First-principles data

Within r2SCAN on HSE06 geometries, Zr(Al)-S(N) in 2H-AlN (charge 0, spin 1, about C3v symmetry, nucleus: S with 3 Al at 2.19 Å and 1 Zr at 2.43 Å, part of the defect, 2.43 Å from the atom with the most spin) is found to have a quadrupole coupling eQVzz/h of ³³S of 3.54 MHz and a net spin on the atom (in its Voronoi cell) of 0.144 electrons.
V(Ga)-S(N) in wurtzite GaN (charge 0, spin 1, about C1 symmetry, nucleus: S with 3 Ga at 2.25 to 2.29 Å, part of the defect, 3.07 Å from the atom with the most spin) was studied in r2SCAN on HSE06 geometries, where its quadrupole coupling eQVzz/h of ³³S equals 4.37 MHz and its net spin on the atom (in its Voronoi cell) equals 0.057 electrons.
S(Si)-Pt(Si) in c-Si (charge 0, spin 1, about C3v symmetry, nucleus: S with 3 Si at 2.32 Å and 1 Pt at 2.42 Å, part of the defect, 2.42 Å from the atom with the most spin) was studied in PBEsol on HSE06 geometries (remark: the ground state is unsure; a mean over unlike nuclei or directions; not a gapped ground state in this method; sensitive to the k-mesh), where its quadrupole coupling eQVzz/h of ³³S equals 14.7 MHz and its net spin on the atom (in its Voronoi cell) equals 0.053 electrons.